{"formula": "CsAgH3", "sg": "I4/mmm", "xc": "DFT (r2SCAN)", "mean electron mass [electron masses]": 1.01}
{"formula": "LaScPt2Ge2", "sg": "P-3m1", "xc": "hybrid DFT (HSE06)", "lowest optical phonon at the zone centre (negative if imaginary) [cm⁻¹]": 55.77}
{"formula": "Rh2PdSi2", "sg": "P4/mbm", "xc": "DFT (LDA)", "volume [Å³ per atom]": 13.0}
{"formula": "Ga2TeS", "sg": "P63mc", "case": "at 2 GPa", "xc": "r2SCAN+D3(BJ)", "calculated band gap [eV]": 0.90}
{"formula": "Y2AgAuTe", "sg": "P-6m2", "case": "external pressure of 3 GPa", "xc": "DFT (PBEsol)", "change in volume [%]": -3.778}
{"formula": "ordered In0.2Ga0.8P0.6As0.4", "sg": "R3m", "case": "under uniaxial strain of +0.5% in the [11-20] direction", "xc": "r2SCAN+rVV10", "energy relative to the unstrained cell [meV/atom]": 0.211, "uniaxial stress, positive in tension [GPa]": 0.609}
{"formula": "NaRb2N", "sg": "C2", "xc": "hybrid DFT (HSE06)", "calculated band gap [eV]": 0.00}
{"formula": "TiRuNiZn", "sg": "Pmmm", "case": "on the lattice of ScRuNiZn", "xc": "DFT (r2SCAN)", "remark": "doubtful", "density of states within about 0.2 eV of the Fermi level [states/eV per atom]": 0.274}
{"formula": "ordered LiMg0.5Cd0.5Sb", "sg": "P-4m2", "xc": "PET-MAD-S 1.6+D3(BJ) (machine-learned potential)", "volume [Å³ per atom]": 23.9}
{"formula": "Ti3Mo3SnGe", "sg": "R3", "xc": "DFT (PBEsol)", "elastic constant C33 [GPa]": 282.3, "elastic constant C44 [GPa]": 82.17, "Poisson's ratio (Hill average)": 0.323, "longitudinal speed of sound in a polycrystal [km/s]": 5.848, "transverse speed of sound in a polycrystal [km/s]": 2.988, "elastic Debye temperature [K]": 397.6}
{"formula": "Sr2H2O2ClBr", "sg": "P3m1", "xc": "SevenNet-0 (machine-learned potential)", "lowest optical phonon at the zone centre (negative if imaginary) [cm⁻¹]": 37.06}
{"formula": "hcp Al", "sg": "P63/mmc", "case": "under uniaxial strain of +1.6% in the [0001] direction", "xc": "LDA (VWN)", "density of states within about 0.2 eV of the Fermi level [states/eV per atom]": 0.408, "mean Fermi velocity [10⁵ m/s]": 15.21}
{"formula": "Heusler TiFe2Sn", "xc": "DFT (PBEsol)", "density of states within about 0.2 eV of the Fermi level [states/eV per atom]": 0.261, "mean Fermi velocity [10⁵ m/s]": 1.556}
{"formula": "Bi2S2Te", "sg": "C2/m", "case": "+0.75% uniaxial strain along [100]", "xc": "r2SCAN+D3(BJ)", "lattice constant a [Å]": 7.252, "lattice constant b [Å]": 4.146, "lattice constant c [Å]": 9.915, "density [g/cm³]": 7.011, "mean distance to the nearest neighbour [Å]": 2.843, "shortest distance from S to its first shell of neighbours [Å]": 2.747}
{"formula": "ordered AgGaS1.5Te0.5", "sg": "C2", "case": "biaxial ε∥ = +0.75%, (010) plane", "xc": "MS2", "calculated band gap [eV]": 1.12}
{"formula": "LiAgTe", "sg": "F-43m", "xc": "rSCAN", "energy of formation [eV per atom]": -0.63}
{"formula": "TaVAsP", "sg": "Imm2", "xc": "PET-OMat-S (machine-learned potential)", "shear modulus (Hill average) [GPa]": 95.19, "Young's modulus (Hill average) [GPa]": 241.2, "Poisson's ratio (Hill average)": 0.267, "longitudinal speed of sound in a polycrystal [km/s]": 5.765, "transverse speed of sound in a polycrystal [km/s]": 3.252, "elastic Debye temperature [K]": 431.2}
{"formula": "ordered WVGe1.5Si2.5", "sg": "P4mm", "xc": "DFT (r2SCAN)", "resistivity from phonons at 300 K (in the basal plane) [μΩ cm]": 14.67, "resistivity from phonons at 300 K (along c) [μΩ cm]": 33.55, "electron-phonon coupling constant λ": 0.202, "electrons' mean free path at 300 K [nm]": 11.14}
{"formula": "TaNbSi3C5", "sg": "P3m1", "case": "external pressure of 6 GPa", "xc": "DFT (LDA)", "calculated band gap [eV]": 0.00}
{"formula": "MnPbSeTe", "sg": "Pmn21", "xc": "DFT (LDA)", "remark": "not the ground state", "calculated band gap [eV]": 0.00}
{"formula": "BaYSb", "sg": "P4/nmm", "xc": "DFT (PBEsol)", "resistivity times mean free path, ρλ (along c) [10⁻¹⁶ Ω m²]": 32.59, "Poisson's ratio (Hill average)": 0.330, "longitudinal speed of sound in a polycrystal [km/s]": 2.899, "transverse speed of sound in a polycrystal [km/s]": 1.462, "elastic Debye temperature [K]": 149.9}
{"formula": "Rb3ZnF6", "sg": "P-1", "case": "on the lattice of K3ZnF6", "xc": "hybrid DFT (HSE06)", "calculated band gap [eV]": 0.00}
{"formula": "LiAgIn2Se2S2", "sg": "C2", "xc": "DFT (LDA)", "calculated band gap [eV]": 0.92}
{"formula": "LiY2AuO2Te2", "sg": "P-4m2", "case": "+2.4% uniaxial strain along [100]", "xc": "evGW0@r2SCAN", "calculated band gap [eV]": 1.55}